Cu3Sn (I4/mmm) by r²SCAN → E_f 0.1 eV atom⁻¹ [experiment: Cu3Sn (phase not stated): formation enthalpy -8 kcal/mol, or -0.0867 eV/atom]
HfTiSe6 (Pm) by DFT-LDA (remark: doubtful: it includes the strain energy of another functional's geometry) → E_f -0.9 eV atom⁻¹